Calculated properties

At the DFT-LDA level, cubic dicesium sodium yttrium hexachloride (Fm-3m) (remark: doubtful) shows a hole mass (harmonic mean over directions) of 1.706 m_e.
According to rev-vdW-DF2, orthorhombic tantalum(V) oxide (Cmmm) (-0.5% biaxial strain in the (001) plane) has a hole mass (harmonic mean over directions) of 2.011 m_e, an energy relative to the unstrained cell of 1.285 meV/atom and a mean in-plane stress, positive in tension of -3.017 GPa.
At the revPBE level, tetragonal manganese(IV) oxide (P42nm) (remark: doubtful) shows a hole mass (harmonic mean over directions) of 2.168 m_e.
At the rSCAN level, KF (Fm-3m) (remark: doubtful) shows a hole mass (harmonic mean over directions) of 2.890 m_e.
At the DFT (PBE) level, rhombohedral ZrSn3S8 (R-3m) (-3% uniaxial strain along [0001]) shows a hole mass (harmonic mean over directions) of 0.441 m_e, an energy relative to the unstrained cell of 4.999 meV/atom and a uniaxial stress, positive in tension of -2.101 GPa.
According to DFT (PBEsol), orthorhombic Na3PAs2I2 (Fmm2) (remark: doubtful) has a hole mass (harmonic mean over directions) of 0.830 m_e.
According to DFT-LDA, monoclinic ScGaAl2N4 (Cm) has a hole mass (harmonic mean over directions) of 2.207 m_e.
According to DFT-LDA, rhombohedral ScB5N6 (R32) (at 1 GPa) (remark: doubtful) has a hole mass (harmonic mean over directions) of 2.169 m_e.